DFT results

When the aqueous [Zr(C5H8NO2)(OH)3(H2O)] complex (octahedral, singlet, ligand bound by 1 amine N and 1 carboxyl O; ligand, in any protonation state: L-prolinate) is calculated with B3LYP-D4/C-PCM with 12 explicit outer waters, the mean bond length from Zr to the ligand's carboxyl O is 2.213 Å, the mean bond length from Zr to the ligand's amine N is 2.409 Å, the mean bond length from Zr to hydroxide is 2.005 Å, the mean bond length from Zr to water is 2.285 Å, the number of hydrogen bonds donated to the outer waters is 5 and the number of hydrogen bonds accepted from the outer waters is 5.